| Formula | System | Method | Remark | Intrinsic-atomic-orbital (IAO) charge of N (ground state) [e] |
|---|---|---|---|---|
| Si3N4 on polar GaN surfaces | N atom (bonded to 4 Si at 1.78 to 1.96 Å; 2.1 Å from the defect's centre; 4.1 Å into the amorphous Si3N4 from the interface at the N face (000-1) of GaN) at an N vacancy (charge +3; 4.0 Å into the amorphous Si3N4 from the interface at the N face (000-1) of GaN) in a stack | HSE06 | one small model of the interface | -1.03 |
| Si3N4 on polar Al0.25Ga0.75N surfaces | N atom (bonded to 1 H at 1.02 Å and 2 Si at 1.69 to 1.72 Å; 2.8 Å from the defect's centre; 2.8 Å into the amorphous Si3N4 from the interface at the metal face (0001) of Al0.25Ga0.75N) at an N dangling bond (backed by two Si and one Ga) (charge -1; 1.1 Å into the amorphous Si3N4 from the interface at the metal face (0001) of Al0.25Ga0.75N) in a stack | HSE06 | one small model of the interface | -1.00 |
| Al2O3 film on the GaN(0001) substrate | N atom (bonded to 3 Ga at 1.87 to 1.90 Å; 2.0 Å from the defect's centre; 4.1 Å into the GaN from the interface at the Ga face (0001) of GaN) at a Ga vacancy (charge +3; 3.4 Å into the GaN from the interface at the Ga face (0001) of GaN) in a stack | HSE06 | one small model of the interface; the glass has partly ordered; includes a wider rearrangement of the stack; atoms move off their sites | -0.86 |
| bilayer of a-HfO2 on top of a-InGa3Zn2O8 | added N atom (bonded to 3 Hf at 2.01 to 2.09 Å; 1.0 Å into the amorphous HfO2 from the interface) at an O vacancy with added N (charge -1; 1.0 Å into the amorphous HfO2 from the interface) in a stack | HSE06 | one small model of the interface | -0.92 |